Simulation summary

1. lithium yttrium germanide LiYGe (#62): r2SCAN ρ_calc 4.66 g/cm³, energy relative to competing phases 9 meV/atom, cohesion energy 4.00 eV/atom, D(EF) 0.12 per eV per atom
2. RhTaO4 (I41md): r2SCAN ρ_calc 8.58 g/cm³, cohesion energy 6.31 eV/atom
3. half-Heusler lithium zinc antimonide, carriers: holes: a calculation of masses (PBEsol's bands fitted to HSE06's, with spin-orbit coupling) HSE06 mean hole effective mass mh* 0.25 m₀, hole mass mh along the lowest-mass direction with the HSE06 hybrid functional 0.25 m₀, largest eigenvalue of the HSE06 hole effective mass tensor 0.25 m₀, HSE06 hole DOS mass 0.40 m₀, assured HSE06 hole DOS effective mass 0.40 m₀, Nv*K* for holes (HSE06) 2
4. Ti6SbSe (Pm-3): PBE calculated bandgap energy 0.00 eV
5. rutile-type PdF2 (P42/mnm): r2SCAN+rVV10 net magnetization 0.00 Bohr magnetons per atom
6. barium iridium silicide Ba3Ir4Si4 (#217): phonons alone in PBEsol, at 300 K electron MFP at 300 K 3.0 nm
7. RaHgTeS (#36): derived from G0W0 from r2SCAN (with r2SCAN's spin-orbit coupling added) calculated absolute difference between the G0W0+SOC band gap and 1.7 eV 0.06 eV
8. La2HgTe (I4/mmm): r2SCAN+rVV10 E_f -0.99 eV/atom